Computed values

Within a collision-limit estimate on ωB97M-V//PBE0-D3(BJ), the gas-phase reaction ReI5 → ReI4 + I (remark: not checked against measurements; unsure, as CCSD(T) disagrees; a ground state's spin is unsure) is found to have a log10 of an upper bound on the high-pressure rate constant in s⁻¹ (200 °C) of 5.8, a log10 of an upper bound on the high-pressure rate constant in s⁻¹ (300 °C) of 7.8 and a log10 of an upper bound on the high-pressure rate constant in s⁻¹ (400 °C) of 9.2.
Within a collision-limit estimate on ωB97M(2)//PBE0-D3(BJ), the gas-phase reaction PH2(NHMe) → PH2 + NHMe (remark: not checked against measurements) is found to have a log10 of an upper bound on the high-pressure rate constant in s⁻¹ (200 °C) of -15.4, a log10 of an upper bound on the high-pressure rate constant in s⁻¹ (300 °C) of -9.5 and a log10 of an upper bound on the high-pressure rate constant in s⁻¹ (400 °C) of -5.4.
Within a collision-limit estimate on ωB97M-V//PBE0-D3(BJ), the gas-phase reaction NbF4(NHMe) → NbF4 + NHMe (remark: not checked against measurements) is found to have a log10 of an upper bound on the high-pressure rate constant in s⁻¹ (200 °C) of -15.7, a log10 of an upper bound on the high-pressure rate constant in s⁻¹ (300 °C) of -9.6 and a log10 of an upper bound on the high-pressure rate constant in s⁻¹ (400 °C) of -5.3.
Within a collision-limit estimate on r²SCAN-D4//PBE0-D3(BJ), the gas-phase reaction IrF → Ir + F (remark: not checked against measurements; spin-orbit coupling is treated only roughly) is found to have a log10 of an upper bound on the high-pressure rate constant in s⁻¹ (200 °C) of -28.4, a log10 of an upper bound on the high-pressure rate constant in s⁻¹ (300 °C) of -20.8 and a log10 of an upper bound on the high-pressure rate constant in s⁻¹ (400 °C) of -15.4.
the gas-phase reaction Si(iBu)Cl3 → SiCl3 + iBu was studied in a collision-limit estimate on CCSD(T)//PBE0-D3(BJ) (remark: not checked against measurements), where its log10 of an upper bound on the high-pressure rate constant in s⁻¹ (200 °C) equals -22.0, its log10 of an upper bound on the high-pressure rate constant in s⁻¹ (300 °C) equals -14.6 and its log10 of an upper bound on the high-pressure rate constant in s⁻¹ (400 °C) equals -9.4.
Within a collision-limit estimate on PBE0-D3(BJ), the gas-phase reaction BMe3(PMe3) → BMe3 + PMe3 (remark: not checked against measurements) is found to have a log10 of an upper bound on the high-pressure rate constant in s⁻¹ (200 °C) of 10.2, a log10 of an upper bound on the high-pressure rate constant in s⁻¹ (300 °C) of 11.7 and a log10 of an upper bound on the high-pressure rate constant in s⁻¹ (400 °C) of 12.7.
Within a collision-limit estimate on PBE0-D3(BJ), the gas-phase reaction InMe2(OAc) → InMe2 + OAc (remark: not checked against measurements) is found to have a log10 of an upper bound on the high-pressure rate constant in s⁻¹ (200 °C) of -27.5, a log10 of an upper bound on the high-pressure rate constant in s⁻¹ (300 °C) of -19.3 and a log10 of an upper bound on the high-pressure rate constant in s⁻¹ (400 °C) of -13.6.
the gas-phase reaction Ag(hfac)(C2H4) → Ag(hfac) + C2H4 (hfac: hexafluoroacetylacetonato) was studied in a collision-limit estimate on PBE0-D3(BJ) (remark: not checked against measurements), where its log10 of an upper bound on the high-pressure rate constant in s⁻¹ (200 °C) equals 5.2, its log10 of an upper bound on the high-pressure rate constant in s⁻¹ (300 °C) equals 7.5 and its log10 of an upper bound on the high-pressure rate constant in s⁻¹ (400 °C) equals 9.0.
Within a collision-limit estimate on ωB97M(2)//PBE0-D3(BJ), the gas-phase reaction MoMeF5 → MoF5 + Me (remark: not checked against measurements) is found to have a log10 of an upper bound on the high-pressure rate constant in s⁻¹ (200 °C) of 6.9, a log10 of an upper bound on the high-pressure rate constant in s⁻¹ (300 °C) of 9.0 and a log10 of an upper bound on the high-pressure rate constant in s⁻¹ (400 °C) of 10.4.
Within a collision-limit estimate on ωB97M-V//PBE0-D3(BJ), the gas-phase reaction [Ga(NCO)3]2 → 2 Ga(NCO)3 (remark: not checked against measurements) is found to have a log10 of an upper bound on the high-pressure rate constant in s⁻¹ (200 °C) of 2.0, a log10 of an upper bound on the high-pressure rate constant in s⁻¹ (300 °C) of 4.9 and a log10 of an upper bound on the high-pressure rate constant in s⁻¹ (400 °C) of 7.0.
the gas-phase reaction AlMeCl2(thf) → AlMeCl2 + THF (thf: tetrahydrofuran) was studied in a collision-limit estimate on ωB97M(2)//PBE0-D3(BJ) (remark: not checked against measurements), where its log10 of an upper bound on the high-pressure rate constant in s⁻¹ (200 °C) equals 4.2, its log10 of an upper bound on the high-pressure rate constant in s⁻¹ (300 °C) equals 6.7 and its log10 of an upper bound on the high-pressure rate constant in s⁻¹ (400 °C) equals 8.5.
Within a collision-limit estimate on ωB97M(2)//PBE0-D3(BJ), the gas-phase reaction V(OiPr)4 → V(OiPr)3 + OiPr (remark: not checked against measurements) is found to have a log10 of an upper bound on the high-pressure rate constant in s⁻¹ (200 °C) of -20.0, a log10 of an upper bound on the high-pressure rate constant in s⁻¹ (300 °C) of -12.7 and a log10 of an upper bound on the high-pressure rate constant in s⁻¹ (400 °C) of -7.7.
Within a collision-limit estimate on ωB97M-V//PBE0-D3(BJ), the gas-phase reaction SnH2(AsH3) → SnH2 + AsH3 (remark: not checked against measurements) is found to have a log10 of an upper bound on the high-pressure rate constant in s⁻¹ (200 °C) of 10.8, a log10 of an upper bound on the high-pressure rate constant in s⁻¹ (300 °C) of 11.7 and a log10 of an upper bound on the high-pressure rate constant in s⁻¹ (400 °C) of 12.3.
Within a collision-limit estimate on ωB97M(2)//PBE0-D3(BJ), the gas-phase reaction Ga(CF3)3 → Ga(CF3)2 + CF3 (remark: not checked against measurements) is found to have a log10 of an upper bound on the high-pressure rate constant in s⁻¹ (200 °C) of -12.4, a log10 of an upper bound on the high-pressure rate constant in s⁻¹ (300 °C) of -6.7 and a log10 of an upper bound on the high-pressure rate constant in s⁻¹ (400 °C) of -2.8.
the gas-phase reaction PMe2(NEtMe) → PMe2 + NEtMe was studied in a collision-limit estimate on CCSD(T)//PBE0-D3(BJ) (remark: not checked against measurements), where its log10 of an upper bound on the high-pressure rate constant in s⁻¹ (200 °C) equals -12.1, its log10 of an upper bound on the high-pressure rate constant in s⁻¹ (300 °C) equals -6.5 and its log10 of an upper bound on the high-pressure rate constant in s⁻¹ (400 °C) equals -2.6.
the gas-phase reaction GaF3(py) → GaF3 + pyridine (py: pyridine) was studied in a collision-limit estimate on PBE0-D3(BJ) (remark: not checked against measurements), where its log10 of an upper bound on the high-pressure rate constant in s⁻¹ (200 °C) equals -0.5, its log10 of an upper bound on the high-pressure rate constant in s⁻¹ (300 °C) equals 2.7 and its log10 of an upper bound on the high-pressure rate constant in s⁻¹ (400 °C) equals 4.9.
the gas-phase reaction GaCl2(NHMe) → GaCl2 + NHMe was studied in a collision-limit estimate on ωB97M(2)//PBE0-D3(BJ) (remark: not checked against measurements), where its log10 of an upper bound on the high-pressure rate constant in s⁻¹ (200 °C) equals -18.7, its log10 of an upper bound on the high-pressure rate constant in s⁻¹ (300 °C) equals -12.2 and its log10 of an upper bound on the high-pressure rate constant in s⁻¹ (400 °C) equals -7.6.
the gas-phase reaction Bi(OMe)3 → Bi(OMe)2 + OMe was studied in a collision-limit estimate on ωB97M-V//PBE0-D3(BJ) (remark: not checked against measurements), where its log10 of an upper bound on the high-pressure rate constant in s⁻¹ (200 °C) equals -9.9, its log10 of an upper bound on the high-pressure rate constant in s⁻¹ (300 °C) equals -4.9 and its log10 of an upper bound on the high-pressure rate constant in s⁻¹ (400 °C) equals -1.4.
the gas-phase reaction MgCp(OEt) → MgCp + OEt was studied in a collision-limit estimate on ωB97M-V//PBE0-D3(BJ) (remark: not checked against measurements), where its log10 of an upper bound on the high-pressure rate constant in s⁻¹ (200 °C) equals -25.6, its log10 of an upper bound on the high-pressure rate constant in s⁻¹ (300 °C) equals -17.9 and its log10 of an upper bound on the high-pressure rate constant in s⁻¹ (400 °C) equals -12.5.
the gas-phase reaction GaMe2(OPh) → GaMe2 + OPh was studied in a collision-limit estimate on r²SCAN-D4//PBE0-D3(BJ) (remark: not checked against measurements), where its log10 of an upper bound on the high-pressure rate constant in s⁻¹ (200 °C) equals -16.6, its log10 of an upper bound on the high-pressure rate constant in s⁻¹ (300 °C) equals -10.4 and its log10 of an upper bound on the high-pressure rate constant in s⁻¹ (400 °C) equals -6.0.
Within a collision-limit estimate on CCSD(T)//PBE0-D3(BJ), the gas-phase reaction GaMe2(OtBu) → GaMe(OtBu) + Me (remark: not checked against measurements) is found to have a log10 of an upper bound on the high-pressure rate constant in s⁻¹ (200 °C) of -16.1, a log10 of an upper bound on the high-pressure rate constant in s⁻¹ (300 °C) of -10.1 and a log10 of an upper bound on the high-pressure rate constant in s⁻¹ (400 °C) of -5.9.
Within a collision-limit estimate on ωB97M(2)//PBE0-D3(BJ), the gas-phase reaction Hf(NMe2)3(OSiMe3) → Hf(NMe2)3 + OSiMe3 (remark: not checked against measurements) is found to have a log10 of an upper bound on the high-pressure rate constant in s⁻¹ (200 °C) of -46.2, a log10 of an upper bound on the high-pressure rate constant in s⁻¹ (300 °C) of -34.7 and a log10 of an upper bound on the high-pressure rate constant in s⁻¹ (400 °C) of -26.6.
Within a collision-limit estimate on r²SCAN-D4//PBE0-D3(BJ), the gas-phase reaction Cr(C2H4)(CO)5 → Cr(CO)5 + C2H4 (remark: not checked against measurements) is found to have a log10 of an upper bound on the high-pressure rate constant in s⁻¹ (200 °C) of 5.2, a log10 of an upper bound on the high-pressure rate constant in s⁻¹ (300 °C) of 7.4 and a log10 of an upper bound on the high-pressure rate constant in s⁻¹ (400 °C) of 9.0.
Within a collision-limit estimate on PBE0-D3(BJ), the gas-phase reaction Ru(CO)3 → Ru(CO)2 + CO (remark: not checked against measurements; a ground state's spin is unsure) is found to have a log10 of an upper bound on the high-pressure rate constant in s⁻¹ (200 °C) of -1.8, a log10 of an upper bound on the high-pressure rate constant in s⁻¹ (300 °C) of 1.6 and a log10 of an upper bound on the high-pressure rate constant in s⁻¹ (400 °C) of 3.9.